Computed values

At the HISS level, nitrogen vacancy near the Al2O3/Al0.25Ga0.75N(0001) interface (1.5 Å into Al0.25Ga0.75N from interface 1, Ga face (0001) of Al0.25Ga0.75N against Al2O3, site bonded to 1 Al + 3 Ga) (remark: one site in one model; a metastable level in HSE06; the defect moves or rebonds away from this site; not converged with the cell's size; the same calculation in HSE06 missed its lab check) shows a transition level above valence band of Al0.25Ga0.75N (+3/+2) of 2.12 eV and a transition level above valence band of Al0.25Ga0.75N (+2/+1) of 2.05 eV.